[r²SCAN] IrPTe, (100) thin film, ~10 Å thick, indexed on the ordered crystal's axes, outermost Te replaced by Se: work function Φ = 5.03 eV
[N12] Hf₂ZrN (100) (Cmmm), 9.6 Å thick layer: work function Φ = 3.77 eV
[r²SCAN] Ti₂Mo₂N₃ (100) (I4/mmm), 8.4 Å thick layer: work function Φ = 3.30 eV
[SOGGA] La₄CoBi₂ (100) (I4/mmm), 5.0 Å thick layer: work function Φ = 2.72 eV
[r²SCAN] MgHf₂Ir₃ (110) (P4/mmm), 8.9 Å thick layer: work function Φ = 4.45 eV
[optB88-vdW] NbRu₃ (100) (I4/mmm), 7.7 Å thick layer: work function Φ = 4.60 eV
[mBEEF] MgAl₂Se₄, Cd_{Al} center in a sheet, on 1 of 8 sublattice sites (remark: doubtful): work function Φ = 6.43 eV
[r2SCAN+rVV10] CoPt₂Al₄ (0001) (R3̄m), 13.5 Å thick layer (remark: doubtful): work function Φ = 4.39 eV
[r²SCAN] YNiAl₃ (010) (Pnma), 4.0 Å thick layer: work function Φ = 3.84 eV
[GGA-PBEsol] AuAg₄, (101̄1) thin film, ~10 Å thick ({733} of the parent cubic lattice), outermost Ag replaced by Cu: work function Φ = 4.60 eV
[HSE12s] Zr₈N₂O (010) (C2/m), 3.8 Å thick layer: work function Φ = 3.14 eV
[HSE06] Ni2AgIn2, (0001) film, about 10 Å thick (on the ordered crystal's own axes), with Pd for the outermost In: work function Φ = 4.07 eV